r2SCAN run on α-quartz SiO2 (P3221), S on O's site next to interstitial Li, net spin 1 μB at charge 0 and 0 μB at charge -1 (remark: one charge is never the lowest (negative U); the carrier moves to other atoms on the way, and a lower barrier may exist; such barriers missed their lab check, and real ones can be far lower) finished: Marcus barrier height for hole trapping at the defect with charge -1 = 1.01 eV
HISS run on 4H-SiC, As_{Si}–V_{Si} complex, h and k Si sites, moment 3 μB for q = 0 and 2 μB for q = -1, metastable structure for q = -1 (remark: the same atoms are lower as another defect; the spin is unsure; other motions may carry the capture; the carrier moves to other atoms on the way, and a lower barrier may exist; such barriers missed their lab check, and real ones can be far lower) finished: activation barrier for capture of an electron at charge 0, Marcus model = 0.66 eV
HISS run on wurtzite AlN, V_{Al}–V_{N} complex, overall spin moment 0 μB when the defect charge is +2, 1 μB when it is +1 (remark: the spin is unsure; may be a broken-symmetry spin state; such barriers missed their lab check, and real ones can be far lower) finished: Marcus barrier height for hole trapping at the defect with charge +1 = 0.19 eV
r2SCAN run on β-Ga₂O₃ (C2/m), N_{O}–V_{Ga} complex, mean bond lengths 1.84 Å to the 4 O neighbours of the Ga site and 1.87 Å to the 3 Ga neighbours of the O site, net magnetization 2 μB at charge 0 and 1 μB at charge -1 (remark: one charge is never the lowest (negative U); the host also self-traps holes; such barriers missed their lab check, and real ones can be far lower) finished: Marcus barrier height for hole trapping at the defect with charge -1 = 0.06 eV